Computed values

rev-vdW-DF2 gives an ordered monolayer of the silanetriol C12H12O3Si (O-H* + R-Si(OH)3 → O-Si(OH)2R* + H2O, R = biphenyl-4-yl) on (101) surface of α-cristobalite SiO₂ with a single-silanol density of 4.9 nm⁻² (4.9 molecules per nm², 2 per cell) (remark: the silanes aren't cross-linked; includes a rearrangement of the surface) an average number of bonds formed with the substrate of 1 per molecule and a bond length ⟨r(Si_mol–O_surf)⟩ of 1.67 angstrom.